Computed values

Crystal	Space group	Theory	Result	observed
ordered YSe0.25S0.75	#194	DFT (r2SCAN)	volume 21.9 Å³/atom	-
Pd4Hf3Sb4	#121	DFT (r2SCAN)	volume 22.6 Å³/atom	-
WSr2BaO6	#14	DFT (r2SCAN)	energy above hull 77 meV/atom; cohesive energy 5.98 eV/atom; density 6.27 g/cm³; formation energy with spin-orbit coupling -2.912 eV/atom	-
TaPtNiO6	#102	r2SCAN+U	resistivity times mean free path along worst axis 83.2 ×10⁻¹⁶ Ω m²; spin polarisation of current -65 %	-
LiBeN2H5F4 (lithium hydrazinium fluoroberyllate)	#33	DFT (r2SCAN)	energy above hull 107 meV/atom; cohesive energy 4.00 eV/atom; density 1.91 g/cm³	density = 1.87 g/cm³
HgInGaTe4	I-4	r2SCAN+rVV10	distance to the next valence band 0.00 eV	-
Be2Ba3O5	#14	DFT (r2SCAN)	energy above hull 10 meV/atom; cohesive energy 5.67 eV/atom; density 5.11 g/cm³	-
Ca2FeIrO6	P21/c	r2SCAN+U shifted to the HSE06 gap	refractive index at long wavelengths 3.05; electronic permittivity 9.28; refractive index at 589 nm 1.67; birefringence at long wavelengths 0.486; birefringence at 589 nm 0.816; onset of direct absorption at 1 per μm 1.44 eV	-
C17H17BrO3	P-1	r2SCAN+rVV10	calculated least direct gap 3.50 eV	-
hexagonal plutonium trihydride	#194	DFT (r2SCAN)	electron effective mass 0.42 m_e	-
V2HgCeO8	#119	DFT (r2SCAN)	mean Bader charge (Ce) 2.50 e; mean Bader charge (Hg) 1.28 e; mean Bader charge (V) 2.26 e; mean Bader charge (O) -1.04 e	-
C16H19NO2	P21	r2SCAN+SOC	valence spin splitting 0.00 meV; conduction spin splitting 0.00 meV	-
C20H24BrNO3	P1	r2SCAN+rVV10	electron effective mass 8.60 m_e	-
Rb2Sn(OH)6	R-3	DFT (r2SCAN)	electrons per atom (filled shells, O 2p) 5.1; band centre from the valence band top (filled shells, O 2p) -1.80 eV; electrons per atom (filled shells, H 1s) 0.3; band centre from the valence band top (filled shells, H 1s) -4.68 eV	-
MnZnF5	#15	r2SCAN+U shifted to the HSE06 gap	refractive index at long wavelengths 1.56; electronic permittivity 2.42; refractive index at 589 nm 1.58; birefringence at long wavelengths 0.151; birefringence at 589 nm 0.169; Abbe number 36	-
α-tellurium monoiodide	#2	r2SCAN+rVV10	electron effective mass 0.31 m_e	-